{"compound": "KCrS2", "space_group": "P-3m1", "system": "(11-20) surface plane, film thickness 7.2 Å", "method": "mBEEF", "EA [eV]": 3.1}
{"compound": "CdZnO2", "space_group": "Cmmm", "method": "r2SCAN meta-GGA", "length of lattice vector a [angstrom]": 7.891, "length of lattice vector b [angstrom]": 8.716, "c lattice constant [angstrom]": 3.382}
{"compound": "Ti5Pt4NiGe5", "space_group": "Cm", "system": "neutral vacancy on the germanium sublattice (site 2 of 5), 45-atom simulation cell, with respect to the elemental phases", "method": "vdW-DF-cx", "remark": "doubtful: it includes the strain energy of another functional's geometry", "E_form [eV]": 4.3}
{"compound": "BaIr2O6", "space_group": "P-31m", "system": "neutral O interstitial, 27-atom cell", "method": "DFT (PBEsol)", "electronic density of states near the Fermi level (within about 0.4 eV) [states/eV per atom]": 0.626}